Within PBEsol, Cd3In (P4/mmm, No. 123) (biaxially strained by +0.8% in the (001) plane) is found to have an electronic density of states near the Fermi level (within about 0.4 eV) of 0.350 states/eV per atom.